Computed values

When gallium antimonide (GaSb) is calculated with r²SCAN+rVV10, the crystallographic density Dx is 5.58 g/cm³ and the crystal binding energy relative to isolated atoms is 3.11 eV atom⁻¹. Experimentally, it has a density of 5.62 g/cm³ (298 K) and a cohesive energy of 580 kJ/mol (zinc blende).